First-principles data

r²SCAN ΔSCF run on amorphous In-Ga-Zn oxide (In:Ga:Zn = 10:1:1), nearest metal to an H on metal at an O vacancy holding two H (charge +2) (remark: not checked against measurements; a learned potential made the glass; without the cell's charged background, about 0.2 eV higher per unit of positive charge) finished: In 3d XPS binding-energy shift from the element's average in the defect-free film (mean over 4 In-occupied sites) = 0.33 eV, lowest shift in In 3d core-electron binding energy (ΔCEBE) among 4 indium sites, measured from the indium mean in the defect-free film = 0.19 eV, In 3d BE shift vs. the defect-free film's In mean (highest of 4 sites occupied by In) = 0.64 eV
HSE06 ΔSCF on r²SCAN geometries run on amorphous In-Ga-Zn oxide (In:Ga:Zn = 5:1:6), In atom (with a share of the trapped electrons; neighbours O at 2.12, 2.13 and 2.28 Å; nearest metal Zn at 2.59 Å; 2.67 Å from the defect) at interstitial H (charge -1; as a hydroxyl; nearest metals In at 2.6 Å, Zn at 2.6 Å, In at 2.7 Å, Zn at 2.7 Å and In at 2.8 Å) (remark: not checked against measurements; a learned potential made the glass; the structure isn't a minimum in HSE06; it may ionize in a larger cell; metals trap two of the electrons, and in HSE06 such forms are almost never as stable as charge +1; without the cell's charged background, about 0.2 eV higher per unit of positive charge) finished: In 3d chemical shift in binding energy, referenced to the average of all In sites in the defect-free film = -0.42 eV
LAK ΔSCF on r²SCAN geometries run on amorphous In-Ga-Zn oxide (In:Ga:Zn = 3:1:1), In atom (neighbours O at 2.06, 2.16 and 2.20 Å; H at 1.70 Å; nearest metal Zn at 3.02 Å; 1.7 Å from the defect) at an O vacancy holding two H (charge 0; as two H on metals; the missing O was bonded to 3 In and 1 Ga; nearest metals Ga at 1.8 Å, In at 2.3 Å, In at 2.7 Å, In at 2.7 Å and In at 3.4 Å) (remark: not checked against measurements; a learned potential made the glass) finished: In 3d chemical shift in binding energy, referenced to the average of all In sites in the defect-free film = -0.10 eV
LAK ΔSCF on r²SCAN geometries run on low-density amorphous InGaZnO4 (5.53 g/cm³), In atom (neighbours O at 2.09, 2.10, 2.10, 2.12 and 2.15 Å; nearest metal Zn at 3.19 Å; 2.67 Å from the defect) at interstitial H (charge +1; as a hydroxyl; nearest metals Ga at 2.5 Å, In at 2.7 Å, In at 2.7 Å, In at 2.8 Å and Zn at 3.1 Å) (remark: not checked against measurements; a learned potential made the glass; without the cell's charged background, about 0.2 eV higher per unit of positive charge) finished: In 3d chemical shift in binding energy, referenced to the average of all In sites in the defect-free film = 0.11 eV
LAK ΔSCF on r²SCAN geometries run on amorphous In-Zn oxide (In:Zn = 1:1), In atom (with a share of the trapped electrons; neighbours O at 2.07, 2.22, 2.23 and 2.27 Å; nearest metal Zn at 2.80 Å; 3.29 Å from the defect) at interstitial H (charge -1; as a hydroxyl; nearest metals In at 2.6 Å, In at 2.7 Å, In at 2.7 Å, Zn at 2.9 Å and Zn at 3.1 Å) (remark: not checked against measurements; a learned potential made the glass; metals trap two of the electrons, and in HSE06 such forms are almost never as stable as charge +1; includes a lasting rearrangement of the glass; without the cell's charged background, about 0.2 eV higher per unit of positive charge) finished: In 3d chemical shift in binding energy, referenced to the average of all In sites in the defect-free film = -0.11 eV
LAK ΔSCF on r²SCAN geometries run on amorphous In-Ga-Zn-O (In:Ga:Zn = 1:1:4), In atom (with a share of the trapped electrons; neighbours O at 2.15, 2.17, 2.27, 2.36 and 2.53 Å; nearest metal In at 2.90 Å; 3.18 Å from the defect) at interstitial H (charge -1; as a hydroxyl; nearest metals Zn at 2.2 Å, Zn at 2.7 Å, In at 2.7 Å, Zn at 2.7 Å and Zn at 2.8 Å) (remark: not checked against measurements; a learned potential made the glass; it may ionize in a larger cell; metals trap two of the electrons, and in HSE06 such forms are almost never as stable as charge +1; without the cell's charged background, about 0.2 eV higher per unit of positive charge) finished: In 3d chemical shift in binding energy, referenced to the average of all In sites in the defect-free film = -0.55 eV
LAK ΔSCF on r²SCAN geometries run on amorphous In-Ga-Zn-O (In:Ga:Zn = 4:2:3), In atom (with a share of the trapped electrons; neighbours O at 2.13, 2.15, 2.16 and 2.37 Å; nearest metal Zn at 2.78 Å; 2.76 Å from the defect) at an O vacancy holding one H (charge -1; as H on metal; the missing O was bonded to 2 In and 2 Zn; nearest metals In at 2.1 Å, Zn at 2.2 Å, Zn at 2.3 Å, In at 2.4 Å and In at 2.8 Å) (remark: not checked against measurements; a learned potential made the glass; it may ionize in a larger cell; metals trap two of the electrons, and in HSE06 such forms are almost never as stable as charge +1; without the cell's charged background, about 0.2 eV higher per unit of positive charge) finished: In 3d chemical shift in binding energy, referenced to the average of all In sites in the defect-free film = -1.05 eV
LAK ΔSCF on r²SCAN geometries run on glassy In2O3, In atom (with a share of the trapped electrons; neighbours O at 2.07, 2.13 and 2.32 Å; nearest metal In at 2.99 Å; 2.37 Å from the defect) at an O vacancy holding one H (charge -1; as H on metal; the missing O was bonded to 3 In; nearest metals In at 2.1 Å, In at 2.4 Å, In at 2.5 Å, In at 3.2 Å and In at 3.6 Å) (remark: not checked against measurements; a learned potential made the glass; it may ionize in a larger cell; metals trap two of the electrons, and in HSE06 such forms are almost never as stable as charge +1; includes a lasting rearrangement of the glass; without the cell's charged background, about 0.2 eV higher per unit of positive charge) finished: In 3d chemical shift in binding energy, referenced to the average of all In sites in the defect-free film = -0.66 eV
LAK ΔSCF on r²SCAN geometries run on amorphous InZnO_x (In/Zn = 5/1), In atom (with a share of the trapped electrons; neighbours O at 2.09, 2.24, 2.30, 2.35 and 2.61 Å; nearest metal In at 2.83 Å; 2.66 Å from the defect) at interstitial H (charge -1; as a hydroxyl; nearest metals In at 2.4 Å, In at 2.7 Å, In at 2.7 Å, In at 2.7 Å and In at 2.8 Å) (remark: not checked against measurements; a learned potential made the glass; it may ionize in a larger cell; metals trap two of the electrons, and in HSE06 such forms are almost never as stable as charge +1; without the cell's charged background, about 0.2 eV higher per unit of positive charge) finished: In 3d chemical shift in binding energy, referenced to the average of all In sites in the defect-free film = -0.46 eV
HSE06 ΔSCF on r²SCAN geometries run on amorphous In-Ga-Zn-O (In:Ga:Zn = 1:3:6), In atom (neighbours O at 2.05, 2.21, 2.24 and 2.30 Å; H at 1.72 Å; nearest metal Zn at 3.02 Å; 1.72 Å from the defect) at an O vacancy holding two H (charge 0; as two H on metals; the missing O was bonded to 1 In, 1 Ga and 2 Zn; nearest metals Ga at 1.8 Å, Zn at 1.8 Å, Zn at 2.5 Å, In at 2.9 Å and Zn at 3.5 Å) (remark: not checked against measurements; a learned potential made the glass; includes a lasting rearrangement of the glass) finished: In 3d chemical shift in binding energy, referenced to the average of all In sites in the defect-free film = 0.13 eV
LAK ΔSCF on r²SCAN geometries run on amorphous In-Ga-Zn-O (In:Ga:Zn = 2:2:1), In atom (with a share of the trapped electrons; neighbours O at 2.22, 2.23 and 2.26 Å; nearest metal Ga at 2.85 Å; 4.18 Å from the defect) at interstitial H (charge -1; as a hydroxyl; nearest metals Ga at 2.5 Å, In at 2.7 Å, Ga at 3.2 Å, In at 3.2 Å and Ga at 3.5 Å) (remark: not checked against measurements; a learned potential made the glass; it may ionize in a larger cell; metals trap two of the electrons, and in HSE06 such forms are almost never as stable as charge +1; includes a lasting rearrangement of the glass; without the cell's charged background, about 0.2 eV higher per unit of positive charge) finished: In 3d chemical shift in binding energy, referenced to the average of all In sites in the defect-free film = -0.59 eV
LAK ΔSCF on r²SCAN geometries run on amorphous In-Ga-Zn-O (In:Ga:Zn = 3:1:2), In atom (with a share of the trapped electrons; neighbours O at 2.15, 2.16, 2.22 and 2.31 Å; nearest metal In at 2.82 Å; 2.38 Å from the defect) at interstitial H (charge -1; as a hydroxyl; nearest metals Zn at 2.3 Å, In at 2.4 Å, In at 2.7 Å, In at 2.8 Å and In at 3.0 Å) (remark: not checked against measurements; a learned potential made the glass; metals trap two of the electrons, and in HSE06 such forms are almost never as stable as charge +1; includes a lasting rearrangement of the glass; without the cell's charged background, about 0.2 eV higher per unit of positive charge) finished: In 3d chemical shift in binding energy, referenced to the average of all In sites in the defect-free film = -0.06 eV
HSE06 ΔSCF on r²SCAN geometries run on amorphous In-Ga-Zn-O (In:Ga:Zn = 2:1:1), In atom (with a share of the trapped electrons; neighbours O at 2.11, 2.13 and 2.31 Å; nearest metal In at 2.95 Å; 3.27 Å from the defect) at interstitial H (charge -1; as a hydroxyl; nearest metals In at 2.4 Å, In at 2.6 Å, Zn at 2.6 Å, In at 2.6 Å and In at 3.3 Å) (remark: not checked against measurements; a learned potential made the glass; it may ionize in a larger cell; metals trap two of the electrons, and in HSE06 such forms are almost never as stable as charge +1; without the cell's charged background, about 0.2 eV higher per unit of positive charge) finished: In 3d chemical shift in binding energy, referenced to the average of all In sites in the defect-free film = -0.40 eV
r²SCAN ΔSCF run on amorphous In-Ga oxide (In:Ga = 3:1), In atom (with a share of the trapped electrons; neighbours O at 2.11, 2.12, 2.17 and 2.19 Å; nearest metal Ga at 2.91 Å; 2.16 Å from the defect) at an O vacancy (charge 0; the missing O was bonded to 2 In and 1 Ga; nearest metals Ga at 1.6 Å, In at 2.2 Å, In at 2.6 Å, Ga at 3.0 Å and In at 3.6 Å) (remark: not checked against measurements; a learned potential made the glass) finished: In 3d chemical shift in binding energy, referenced to the average of all In sites in the defect-free film = -0.37 eV
r²SCAN ΔSCF run on amorphous In-Zn oxide (In:Zn = 1:3), In atom (with a share of the trapped electrons; neighbours O at 2.09, 2.22, 2.25 and 2.47 Å; nearest metal Zn at 2.91 Å; 3.88 Å from the defect) at an O vacancy holding one H (charge -1; as H on metal; the missing O was bonded to 1 In and 3 Zn; nearest metals Zn at 2.0 Å, Zn at 2.1 Å, Zn at 2.4 Å, In at 2.5 Å and Zn at 3.1 Å) (remark: not checked against measurements; a learned potential made the glass; it may ionize in a larger cell; metals trap two of the electrons, and in HSE06 such forms are almost never as stable as charge +1; includes a lasting rearrangement of the glass; without the cell's charged background, about 0.2 eV higher per unit of positive charge) finished: In 3d chemical shift in binding energy, referenced to the average of all In sites in the defect-free film = -0.68 eV
r²SCAN ΔSCF run on diamond cubic Si (space group Fd-3m), Ge on Si's site next to In on Si's site, charge -1, atom: In with 3 Si at 2.51 Å and 1 Ge at 2.55 Å, part of the defect (remark: such values missed their lab check, which had only other elements; one k-point can split like atoms by about 0.3 eV) finished: In 3d core-level binding energy shift relative to substitutional In on the Si site in charge state -1 = 0.02 eV, initial-state contribution to the In 3d core-level shift relative to substitutional In on the Si site in charge state -1 = 0.01 eV, core-hole screening contribution to the In 3d binding-energy shift with respect to substitutional In_Si with charge -1 = 0.01 eV